DFT results

A Pb dopant on a Bi site (site 2 of 3) in AgBi3O4Br2 [No. 38] (sublattice concentration 1/9) was studied in TASK, where its net spin moment of the cell equals 0.998 μB and its largest spin moment on one atom equals 0.428 μB.
Within PBEsol, a Re dopant on a Bi site in tetradymite-type Bi2Se2Te (sublattice concentration 1/14) is found to have a net spin moment of the cell of 2 μB and a largest spin moment on one atom of 1.481 μB.
Fe substituting for Al in AgAlO2 [Pna21] (1 in 8) was studied in mBEEF, where its net spin moment of the cell equals 5 μB and its largest spin moment on one atom equals 4.034 μB.
Within r2SCAN, a P dopant on a Ti site in ilmenite nickel titanium trioxide (sublattice concentration 1/8) (remark: not the ground state) is found to have a net spin moment of the cell of 15 μB and a largest spin moment on one atom of 1.616 μB.
A neutral F interstitial in Rb2NaRuF6 [Fm-3m] (30-atom cell) was studied in HISS, where its net spin moment of the cell equals 2 μB and its largest spin moment on one atom equals 0.742 μB.
Within r2SCAN, a Fe dopant on a Zn site (site 2 of 2) in CaZn2O3 [No. 156] (sublattice concentration 1/8) (remark: doubtful: the moment doesn't fit the electron count, so bands are partly filled on this k-mesh) is found to have a net spin moment of the cell of 4.375 μB and a largest spin moment on one atom of 3.747 μB.
Te substituting for Br (next to 2 Ca and 1 Mn) in a sheet of Ca2MnBr6 (1 in 18) was studied in r2SCAN, where its net spin moment of the cell equals 14 μB and its largest spin moment on one atom equals 4.622 μB.
A neutral Sr vacancy (10-fold site) in Sr3Cr2O8 [C2] (26-atom cell) was studied in N12, where its net spin moment of the cell equals 2 μB and its largest spin moment on one atom equals 0.899 μB.
Within r2SCAN, a Sb dopant on a Te site in MgZn3Se3Te [No. 156] (sublattice concentration 1/4) (remark: doubtful: the moment doesn't fit the electron count, so bands are partly filled on this k-mesh) is found to have a net spin moment of the cell of 0.556 μB and a largest spin moment on one atom of 0.137 μB.
A P dopant on a S site (5-fold site) in MnSbS2Cl [No. 62] (sublattice concentration 1/16) was studied in r2SCAN+rVV10 (remark: not the ground state), where its net spin moment of the cell equals 39 μB and its largest spin moment on one atom equals 4.478 μB.
A neutral Au vacancy in Na4AuCoO5 [Cmcm] (44-atom cell) was studied in r2SCAN+rVV10, where its net spin moment of the cell equals 17 μB and its largest spin moment on one atom equals 2.796 μB.
A Ba dopant on a K site (12-fold site) in K3CrO8 [No. 121] (sublattice concentration 1/6) was studied in LDA+U, where its net spin moment of the cell equals 3 μB and its largest spin moment on one atom equals 1.753 μB.
Tc substituting for Re in K4Re2OCl10 [Fmmm] (1 in 4) was studied in MS1 (remark: not the ground state; doubtful: the cells may be in different spin or electronic states, so their differences needn't come from the stated change), where its net spin moment of the cell equals 2 μB and its largest spin moment on one atom equals 1.921 μB.
A Mo dopant on a Sr site (12-fold site) in Ruddlesden–Popper Sr3Ti2O7 [No. 139] (sublattice concentration 1/12) was studied in PBEsol (remark: doubtful: the moment doesn't fit the electron count, so bands are partly filled on this k-mesh), where its net spin moment of the cell equals 3.565 μB and its largest spin moment on one atom equals 2.188 μB.
A neutral H vacancy (2-fold site) in KH3Cu2P2O8F2 [No. 12] (36-atom simulation cell) was studied in r2SCAN, where its net spin moment of the cell equals 5 μB and its largest spin moment on one atom equals 0.839 μB.
A N dopant on an O site in Rb2IrO2F4 [No. 12] (sublattice concentration 1/8) was studied in r2SCAN, where its net spin moment of the cell equals 3 μB and its largest spin moment on one atom equals 0.357 μB.
Within PBEsol+SOC, a Pt dopant on a Cu site in copper(II) metasilicate [No. 51] (sublattice concentration 1/6) (remark: not the ground state) is found to have a net spin moment of the cell of 4.977 μB, a largest spin moment on one atom of 0.633 μB and a largest orbital moment on one atom, in size of 0.083 μB.
Within r2SCAN, a Ca dopant on a Ti site in lithium niobate-type magnesium titanium trioxide (sublattice concentration 1/8) is found to have a net spin moment of the cell of 2 μB and a largest spin moment on one atom of 0.570 μB.
Within PBEsol, a N dopant on an O site (4-fold site) in RbFeS2O8 [No. 147] (sublattice concentration 1/24) (remark: not the ground state) is found to have a net spin moment of the cell of 16 μB and a largest spin moment on one atom of 3.928 μB.
Within r2SCAN, an In dopant on a Sr site in cubic double perovskite strontium aluminum niobate (sublattice concentration 1/8) is found to have a net spin moment of the cell of 1 μB and a largest spin moment on one atom of 0.470 μB.
Within r2SCAN, a Fe dopant on a Ge site in ScGeNbO6 [No. 102] (doped with 12.5% iron) is found to have a net spin moment of the cell of 4 μB and a largest spin moment on one atom of 3.252 μB.
Within r2SCAN+rVV10, a Bi dopant on a Cu site in chalcopyrite CuBS2 (sublattice concentration 1/8) (remark: doubtful: the moment doesn't fit the electron count, so bands are partly filled on this k-mesh) is found to have a net spin moment of the cell of 0.593 μB and a largest spin moment on one atom of 0.101 μB.
Within r2SCAN+rVV10, Hg substituting for In in InFeB2O6 [R-3] (1 in 7) (remark: not the ground state) is found to have a net spin moment of the cell of 34 μB and a largest spin moment on one atom of 4.130 μB.
A neutral As vacancy (site 3 of 5) in InAl7P3As5 [No. 8] (48-atom simulation cell) was studied in LDA, where its net spin moment of the cell equals 0.978 μB and its largest spin moment on one atom equals 0.194 μB.
A Cd dopant on a Cu site in KCuS [No. 62] (sublattice concentration 1/8) was studied in LDA (remark: doubtful: the moment doesn't fit the electron count, so bands are partly filled on this k-mesh), where its net spin moment of the cell equals 0.820 μB and its largest spin moment on one atom equals 0.211 μB.
Within BEEF-vdW, a Zn dopant on an Ag site in a sheet of Ag2HfCl6 (sublattice concentration 1/8) is found to have a net spin moment of the cell of 1 μB and a largest spin moment on one atom of 0.171 μB.
Within PBEsol, the neutral O interstitial in MnCr2Se4 [No. 227] (28-atom simulation cell) is found to have a net spin moment of the cell of 44 μB and a largest spin moment on one atom of 3.950 μB.
Within r2SCAN, an As dopant on an O site (4-fold site) in InGaO3 II (sublattice concentration 1/18) is found to have a net spin moment of the cell of 1 μB and a largest spin moment on one atom of 0.318 μB.
Within PBEsol, a neutral Se-on-Ga antisite in a sheet of GaSe (36-atom cell) is found to have a net spin moment of the cell of 1 μB and a largest spin moment on one atom of 0.167 μB.
A W dopant on a Si site in wurtzite-stannite MgCu2SiSe4 (sublattice concentration 1/4) was studied in PBEsol, where its net spin moment of the cell equals 2 μB and its largest spin moment on one atom equals 1.107 μB.
A Si dopant on a Ni site in hexagonal Ni3In (sublattice concentration 1/18) was studied in HSE06 (remark: doubtful), where its net spin moment of the cell equals 7.87 μB.
A neutral Na vacancy (site 2 of 3) in Na3LuCl6 [No. 146] (30-atom simulation cell) was studied in TASK, where its net spin moment of the cell equals 1 μB and its largest spin moment on one atom equals 0.142 μB.